the gas-phase dissociation RhH⁻ → Rh + H⁻ by ωB97M-V//ωB97X-D3(BJ) (remark: not checked against measurements; a ground state's spin is unsure; an atom's spin-orbit lowering may be too small) -> dissociation energy at 0 K 3.00 eV
unimolecular decomposition of the isolated TiF(OH)3 cation to TiF(OH)2 + OH⁺ by ωB97M-V//ωB97X-D3(BJ) (remark: not checked against measurements) -> dissociation energy at 0 K 6.49 eV
reaction WBr⁺(g) → W⁺(g) + Br(g) by ωB97M-V//ωB97X-D3(BJ) (remark: not checked against measurements; includes a large, rough spin-orbit shift) -> dissociation energy at 0 K 3.35 eV
dissociation of ReH⁺ into Re and H⁺ in the gas phase by ωB97M-V//ωB97X-D3(BJ) (remark: not checked against measurements) -> dissociation energy at 0 K 7.94 eV
the gas-phase dissociation LaOF⁺ → LaO⁺ + F by ωB97M-V//ωB97X-D3(BJ) (remark: not checked against measurements) -> dissociation energy at 0 K 2.88 eV